DFT results

Formula; Space group; Theory; Remark; Result; experiment
LaAlMoO6; P312, No. 149; hybrid DFT (HSE06); -; "clamped-ion dielectric permittivity ε(∞) 4.20; index of refraction 2.05; Δn 0.063; reflectance in the transparent region below the gap 0.119; electronic contribution to the polarizability 14.1 Å³ per formula unit"; -
SrGe(BO3)2; R-3; hybrid DFT (HSE06); -; "clamped-ion dielectric permittivity ε(∞) 2.95; index of refraction 1.72; Δn 0.109; reflectance in the transparent region below the gap 0.070; electronic contribution to the polarizability 10.2 Å³ per formula unit"; -
KMn(SeO4)2; P-1; hybrid DFT (HSE06); -; "clamped-ion dielectric permittivity ε(∞) 2.93; index of refraction 1.71; Δn 0.144; reflectance in the transparent region below the gap 0.069; electronic contribution to the polarizability 16.6 Å³ per formula unit"; -
Rb2MnP2S6; P21/c; hybrid DFT (HSE06); -; "clamped-ion dielectric permittivity ε(∞) 3.96; index of refraction 1.99; Δn 0.238; reflectance in the transparent region below the gap 0.110; electronic contribution to the polarizability 32.9 Å³ per formula unit"; -
Zr2TiPt4Sb4; I-42m; DFT (r2SCAN); -; "clamped-ion dielectric permittivity ε(∞) 16.6; phonon contribution to the static permittivity 3.02; index of refraction 4.08; Δn 0.087; reflectance in the transparent region below the gap 0.368; electronic contribution to the polarizability 49.7 Å³ per formula unit"; -
HgRhF6; R-3; r²SCAN and HSE06; -; "clamped-ion dielectric permittivity ε(∞) 3.04; phonon contribution to the static permittivity 4.16; index of refraction 1.74; Δn 0.055; reflectance in the transparent region below the gap 0.073; electronic contribution to the polarizability 10.8 Å³ per formula unit"; -
BiCuOS; P4/nmm, No. 129; DFT (r2SCAN); -; "clamped-ion dielectric permittivity ε(∞) 10.9; phonon contribution to the static permittivity 91.2; index of refraction 3.31; Δn 0.209; reflectance in the transparent region below the gap 0.287; electronic contribution to the polarizability 11.8 Å³ per formula unit"; -
alpha-Ca(BH4)2; Fddd, No. 70; DFT (r2SCAN); has imaginary modes; "clamped-ion dielectric permittivity ε(∞) 2.64; phonon contribution to the static permittivity 2.94; index of refraction 1.63; Δn 0.040; reflectance in the transparent region below the gap 0.057; electronic contribution to the polarizability 8.81 Å³ per formula unit"; -
Sr5V3O13; P63/m; hybrid DFT (HSE06); -; "clamped-ion dielectric permittivity ε(∞) 3.13; index of refraction 1.77; Δn 0.022; reflectance in the transparent region below the gap 0.077; electronic contribution to the polarizability 32.3 Å³ per formula unit"; -
KCu3Se2; C2/m, No. 12; DFT (r2SCAN); has imaginary modes; "clamped-ion dielectric permittivity ε(∞) 8.33; index of refraction 2.89; Δn 0.523; reflectance in the transparent region below the gap 0.236; electronic contribution to the polarizability 20.0 Å³ per formula unit; highest longitudinal-optic (LO) polar mode frequency 223 cm⁻¹"; -
SrSiO3; P-1; hybrid DFT (HSE06); -; "clamped-ion dielectric permittivity ε(∞) 2.66; index of refraction 1.63; Δn 0.029; reflectance in the transparent region below the gap 0.057; electronic contribution to the polarizability 6.02 Å³ per formula unit"; SrSiO3 (monoclinic): refractive index 1.599 (at 589 nm, smaller of two listed indices)
MgHgSe2; P3m1; r²SCAN and r²SCAN+rVV10; -; "clamped-ion dielectric permittivity ε(∞) 6.97; phonon contribution to the static permittivity 5.39; index of refraction 2.64; Δn 0.159; reflectance in the transparent region below the gap 0.203; electronic contribution to the polarizability 17.5 Å³ per formula unit"; -
perovskite SrTaO2N; I4/mcm, No. 140; hybrid DFT (HSE06); -; "clamped-ion dielectric permittivity ε(∞) 6.50; index of refraction 2.55; Δn 0.730; reflectance in the transparent region below the gap 0.191; electronic contribution to the polarizability 10.0 Å³ per formula unit"; -
Mg2MnVO6; P1, No. 1; r²SCAN+U and HSE06; -; "clamped-ion dielectric permittivity ε(∞) 5.63; phonon contribution to the static permittivity 15.4; index of refraction 2.37; Δn 0.171; reflectance in the transparent region below the gap 0.166; electronic contribution to the polarizability 14.4 Å³ per formula unit"; -
Cs3SbO4; Pnma, No. 62; r²SCAN and r²SCAN+rVV10; -; "clamped-ion dielectric permittivity ε(∞) 2.88; phonon contribution to the static permittivity 5.00; index of refraction 1.70; Δn 0.007; reflectance in the transparent region below the gap 0.067; electronic contribution to the polarizability 18.2 Å³ per formula unit"; -
SrMgP2O7; P21/c, No. 14; hybrid DFT (HSE06); -; "clamped-ion dielectric permittivity ε(∞) 2.51; index of refraction 1.59; Δn 0.009; reflectance in the transparent region below the gap 0.051; electronic contribution to the polarizability 11.2 Å³ per formula unit"; -
Ge(SO4)2; R3; DFT (r2SCAN); -; "clamped-ion dielectric permittivity ε(∞) 2.74; phonon contribution to the static permittivity 4.14; index of refraction 1.66; Δn 0.016; reflectance in the transparent region below the gap 0.061; electronic contribution to the polarizability 11.7 Å³ per formula unit"; -
Sr5V3O12Cl; P63/m, No. 176; hybrid DFT (HSE06); -; "clamped-ion dielectric permittivity ε(∞) 3.23; index of refraction 1.80; Δn 0.012; reflectance in the transparent region below the gap 0.081; electronic contribution to the polarizability 33.6 Å³ per formula unit"; -
dittmarite-type KNiPO4·H2O; -; hybrid DFT (HSE06); -; "clamped-ion dielectric permittivity ε(∞) 2.64; index of refraction 1.63; Δn 0.057; reflectance in the transparent region below the gap 0.057; electronic contribution to the polarizability 9.08 Å³ per formula unit"; -
pseudocubic Si3P4; P-43m; hybrid DFT (HSE06); -; "clamped-ion dielectric permittivity ε(∞) 10.7; index of refraction 3.28; Δn 0.000; reflectance in the transparent region below the gap 0.283; electronic contribution to the polarizability 24.0 Å³ per formula unit"; -
Bi2VO5; Ama2, No. 40; hybrid DFT (HSE06); -; "clamped-ion dielectric permittivity ε(∞) 5.56; index of refraction 2.36; Δn 0.085; reflectance in the transparent region below the gap 0.163; electronic contribution to the polarizability 16.1 Å³ per formula unit"; -
Zn2SnGeN4; Pmn21, No. 31; hybrid DFT (HSE06); -; "clamped-ion dielectric permittivity ε(∞) 5.68; index of refraction 2.38; Δn 0.065; reflectance in the transparent region below the gap 0.167; electronic contribution to the polarizability 14.4 Å³ per formula unit"; -
half-Heusler TiRhSb; -; DFT (r2SCAN); -; "clamped-ion dielectric permittivity ε(∞) 17.3; phonon contribution to the static permittivity 8.44; index of refraction 4.16; Δn 0.000; reflectance in the transparent region below the gap 0.375; electronic contribution to the polarizability 11.5 Å³ per formula unit"; -
MnGeTeO6; P312, No. 149; hybrid DFT (HSE06); -; "clamped-ion dielectric permittivity ε(∞) 3.63; index of refraction 1.91; Δn 0.149; reflectance in the transparent region below the gap 0.097; electronic contribution to the polarizability 11.4 Å³ per formula unit"; -
ZrOSCl6; P21/c, No. 14; hybrid DFT (HSE06); -; "clamped-ion dielectric permittivity ε(∞) 2.85; index of refraction 1.69; Δn 0.096; reflectance in the transparent region below the gap 0.066; electronic contribution to the polarizability 22.7 Å³ per formula unit"; -
CuGa2AsS2; I-4m2, No. 119; hybrid DFT (HSE06); -; "clamped-ion dielectric permittivity ε(∞) 7.74; index of refraction 2.78; Δn 0.019; reflectance in the transparent region below the gap 0.222; electronic contribution to the polarizability 19.8 Å³ per formula unit"; -
BiNb3O9; P21/m, No. 11; hybrid DFT (HSE06); -; "clamped-ion dielectric permittivity ε(∞) 5.76; index of refraction 2.40; Δn 0.149; reflectance in the transparent region below the gap 0.170; electronic contribution to the polarizability 24.5 Å³ per formula unit"; -
Ca3N2; R-3c; hybrid DFT (HSE06); -; "clamped-ion dielectric permittivity ε(∞) 5.51; index of refraction 2.35; Δn 0.210; reflectance in the transparent region below the gap 0.162; electronic contribution to the polarizability 13.0 Å³ per formula unit"; -
Ba2FeGe2O7; P-421m, No. 113; r²SCAN+U and HSE06; -; "clamped-ion dielectric permittivity ε(∞) 3.04; phonon contribution to the static permittivity 6.31; index of refraction 1.74; Δn 0.002; reflectance in the transparent region below the gap 0.073; electronic contribution to the polarizability 19.2 Å³ per formula unit"; -
VP2O7; C2/c, No. 15; r²SCAN+U and HSE06; -; "clamped-ion dielectric permittivity ε(∞) 2.82; phonon contribution to the static permittivity 2.66; index of refraction 1.68; Δn 0.053; reflectance in the transparent region below the gap 0.064; electronic contribution to the polarizability 10.9 Å³ per formula unit"; -
Sr2InRuO6; P21/c, No. 14; hybrid DFT (HSE06); -; "clamped-ion dielectric permittivity ε(∞) 5.04; index of refraction 2.25; Δn 0.010; reflectance in the transparent region below the gap 0.147; electronic contribution to the polarizability 17.9 Å³ per formula unit"; -
alpha-Cs2CdI4; P21/m; hybrid DFT (HSE06); -; "clamped-ion dielectric permittivity ε(∞) 3.22; index of refraction 1.79; Δn 0.020; reflectance in the transparent region below the gap 0.081; electronic contribution to the polarizability 33.7 Å³ per formula unit"; -